First-principles data

crystal; space group; functional; result; experiment
cubic Ru2Sr2O7; Fd-3m, no. 227; r²SCAN; "maximum local magnetic moment 1.43 Bohr magnetons; magnetic polarization J 0.01 T; Fermi-level spin polarization magnitude 61 %; E(lowest non-FM order) − E(FM) -93 meV per magnetic atom"; -
lautite (CuAsS); -; r2SCAN+rVV10; "volumetric mass density 4.97 g/cm3; decomposition energy (negative if stable) -10 meV per atom; E_coh 3.65 eV/atom; density of states at the Fermi energy 0.02 per eV per atom"; CuAsS (lautite, Pna21): density 4.9 g/cm³ (measured)